Calculated properties

ZrNb₂Ir (F4̄3m) by r²SCAN => density of states at the Fermi energy 0.68 per eV per atom
Sb₃SBr₇ (Cm) by r2SCAN+rVV10 => average volume per atom 32.6 Å^3/atom